When Sr2MoO4 (space group I4/mmm) is calculated with HSE06, the calculated band gap is 1.27 eV.

We ran r2SCAN on Fe6AlSn (space group P-6m2) and found that its E_form is -0.01 eV per atom.